The reaction Si-C + NH3 → Si-NH2 + H-C of one molecule with one Si-C bond in amorphous SiCN:H with a hydrogen content of 21 at.% (simulation cell Si46N32C26H28) (at one 1.91 Å bond picked for a low product, with the attacked Si bonded to 2 N and 2 C, and the leaving C to 1 H and 3 Si at angles of 84°, 114° and 122° to the bond, in the product) was studied in r2SCAN+rVV10 (remark: the glass is a bond-switching model), where its Bader charge on the attacked Si atom equals 3.06 e, its atoms-in-molecules (AIM) net charge of the leaving carbon equals -1.29 e, its net Bader charge on the reacting molecule's N equals -1.70 e and its q_Bader(transferred H) equals -0.09 e. Within ωB97X-D3(BJ), gaseous Si(NH2)⁺ (singlet, cation of: amidosilicon) is found to have a distance between the silicon and nitrogen atoms of 1.647 Å.